Hf3SnS4Se2Te2, sheet; DFT-PBEsol (remark: doubtful: it includes the strain energy of another functional's geometry); energy of mixing from Sn2S2SeTe and Hf2S2SeTe as such sheets 18.00 meV/atom